RhPtO4 (space group No. 65), (010) slab, 6.4 Å thin film
functional: SevenNet-0 (machine-learned potential)
γ_surf: 0.77 J/m2

L10 NiFe (space group No. 123), (110) slab, 7.0 Å thin film
functional: DFT-PBEsol
γ_surf: 2.76 J/m2

ordered CoGe0.5Si0.5 (space group No. 4), (001) slab, 13.6 Å thin film
functional: PET-OMat-S (machine-learned potential)
γ_surf: 1.73 J/m2

potassium lutetium tetrafluoride (space group No. 166), (11-20) slab, 5.8 Å thin film
functional: optB88-vdW
remark: doubtful: it includes the strain energy of another functional's geometry
γ_surf: 0.51 J/m2

BaAg2SnSe4 (space group I222), (010) surface, 11.1 Å film
functional: PET-OMAD-S (machine-learned potential)
γ_surf: 0.24 J/m2

Sr3As4 (space group Fdd2), (010) surface, 13.3 Å film
functional: DFT-PBEsol
γ_surf: 0.55 J/m2

AuInSn (space group No. 166), (0001) slab, 22.9 Å thin film
functional: DFT-r2SCAN
γ_surf: 0.42 J/m2

TiTaGe2Si2 (space group C2), (100) surface, 8.5 Å film
functional: DFT-PBE
remark: doubtful: it includes the strain energy of another functional's geometry
γ_surf: 1.62 J/m2

fcc platinum, (001) slab, 11.7 Å thin film
functional: EAM (force field)
γ_surf: 1.65 J/m2
experiment: Pt (Fm-3m): mean surface energy 2.28 J/m² (polycrystal)

wurtzite gallium antimonide, (11-20) slab, 8.8 Å thin film
functional: SevenNet-0 (machine-learned potential)
γ_surf: 0.32 J/m2

cesium nickel chloride (space group No. 194), (11-20) slab, 10.6 Å thin film
functional: DFT-PBEsol
γ_surf: 0.19 J/m2

PtPdSi (space group No. 189), (10-10) slab, 5.6 Å thin film
functional: DFT-PBEsol
γ_surf: 1.90 J/m2

fcc gold, (111) slab, 9.6 Å thin film
functional: CHGNet 0.3.0 (machine-learned potential)
γ_surf: 0.36 J/m2
experiment: Au (Fm-3m): mean surface energy 1.39 J/m² (at melting point)

HfSiTe (space group P4/nmm), (100) surface, 5.5 Å film
functional: RPBE
remark: doubtful: it includes the strain energy of another functional's geometry
γ_surf: 1.31 J/m2

Al3PAs2 (space group P3m1), (11-20) surface, 8.0 Å film
functional: optB88-vdW
remark: doubtful: it includes the strain energy of another functional's geometry
γ_surf: 0.94 J/m2

Hf2ZrCN2 (space group I4mm), (110) surface, 9.1 Å film
functional: SevenNet-0 (machine-learned potential)
γ_surf: 1.27 J/m2

Ni3Fe (space group No. 59), (100) slab, 6.0 Å thin film
functional: EAM (force field)
γ_surf: 1.57 J/m2

SrHfCO (space group No. 160), (11-20) slab, 3.4 Å thin film
functional: MACE-MPA-0 (machine-learned potential)
γ_surf: 0.94 J/m2

NiAs-type NiTe (space group P63/mmc), (11-20) surface, 6.0 Å film
functional: DFT-PBEsol
γ_surf: 0.67 J/m2

rutile vanadium dioxide, (001) slab, 7.0 Å thin film
functional: DFT-PBEsol
γ_surf: 1.45 J/m2

cubic tin monophosphide, (001) slab, 11.2 Å thin film
functional: SevenNet-0 (machine-learned potential)
γ_surf: 0.27 J/m2

Ag2LiCl2Br (space group No. 156), (11-20) slab, 3.8 Å thin film
functional: PBE+D3
remark: doubtful: it includes the strain energy of another functional's geometry
γ_surf: 0.35 J/m2

ilmenite-type zinc metastannate (space group No. 148), (0001) slab, 14.3 Å thin film
functional: PBE+D3(BJ)
remark: doubtful: it includes the strain energy of another functional's geometry
γ_surf: 0.69 J/m2

NiAs-type PtPb, (11-20) slab, 4.3 Å thin film
functional: SevenNet-l3i5 (machine-learned potential)
γ_surf: 0.49 J/m2

ordered Sc0.5In0.5N (space group No. 166), (11-20) slab, 14.8 Å thin film
functional: r²SCAN+D3(BJ)
γ_surf: 2.61 J/m2

FeCoPt2 (space group No. 47), (110) slab, 4.4 Å thin film
functional: DFT-PBEsol
remark: doubtful: it includes the strain energy of another functional's geometry
γ_surf: 2.05 J/m2

RhAl3 (space group P4/mmm), (110) surface, 10.1 Å film
functional: DFT-PBEsol
remark: doubtful: it includes the strain energy of another functional's geometry
γ_surf: 1.69 J/m2

Ni3Pd (space group No. 59), (100) slab, 6.3 Å thin film
functional: MEAM (force field)
γ_surf: 1.49 J/m2

CoAl2 (space group I4/mmm), (001) surface, 16.6 Å film
functional: PET-OMat-S (machine-learned potential)
γ_surf: 1.30 J/m2

Mo2C (space group Pbcn), (010) surface, 9.1 Å film
functional: BLYP
remark: doubtful: it includes the strain energy of another functional's geometry
γ_surf: 2.41 J/m2

Al6P3As2Sb (space group No. 5), (100) slab, 12.0 Å thin film
functional: DFT-PBEsol
γ_surf: 0.86 J/m2

C54 titanium digermanide (space group No. 70), (010) slab, 6.4 Å thin film
functional: optB88-vdW
remark: doubtful: it includes the strain energy of another functional's geometry
γ_surf: 1.23 J/m2